First-principles data

Formula, Case, Theory, Remark, Result
a-SiO2 (4.1 OH/nm²), "loss peak (mostly the Si-O stretch of O bonded to Hf and Si) in the infrared difference spectrum (after less before, reacting groups only, field normal to the surface, 20 cm-1 line width) of the step O-H* + (O)2HfCl2* → (O)3HfCl* + HCl (earlier: HfCl4 binds at O-H and loses Cl as HCl, then the grafted group loses Cl as HCl to another O-H), cell area 1.5 nm²", r2SCAN+rVV10, "such values missed their lab check in r2SCAN+rVV10; one small patch, and a learned potential made the glass; the product may have lower forms", harmonic wavenumber 1122 cm-1
slab of Si(001) with an otherwise unterminated 2×1 surface, "band of the Ge-H stretch of GeH bonded to three Si (one mode per cell) at the reacting site before the step H* + H* → H2(g) (at neighbouring atoms of two dimers in one row (Si-H and Ge-H)), cell area 2.4 nm²", r2SCAN+rVV10, -, harmonic wavenumber 2086 cm-1; anharmonic wavenumber (Morse estimate) 2006 cm-1; harmonic wavenumber with D in place of H 1485 cm-1